At the ωB97X-D3(BJ) level, the gas-phase abstraction Nb((CH3)3CN)(N(CH3)2)3 + OH → Nb((CH3)3CN)(CH3NCH2)(N(CH3)2)2 + H2O shows a Hirshfeld atomic charge of niobium in product 1 of 0.78 e, a newly formed O–H bond distance in product 2 of 0.96 Å, a MBO(O–H) for the new bond in the second product of 1.00 and a charge on the oxygen centre in the second product by Hirshfeld partitioning of -0.33 e.
According to ωB97X-D3(BJ), the gas-phase abstraction Nb((CH3)3CN)(N(CH3)2)3 + CH3 → Nb(CH3C(CH2)(CH3)N)(N(CH3)2)3 + CH4 has a Hirshfeld atomic charge of niobium in product 1 of 0.78 e, a newly formed C–H bond distance in product 2 of 1.10 Å, a MBO(C–H) for the new bond in the second product of 1.00 and a charge on the carbon centre in the second product by Hirshfeld partitioning of -0.17 e.